Computed values

compound, space group, functional, enthalpy of formation [eV atom⁻¹]
Mg2NiCu2Si, C2/m, hybrid DFT (HSE06), -0.3
BiGeSe₂I, #160, r2SCAN+D4, -0.3
Sr₃Al₂N₄, #52, DFT (r2SCAN), -1.2
Sr₂Si₅N₈, #9, DFT (r2SCAN), -1.4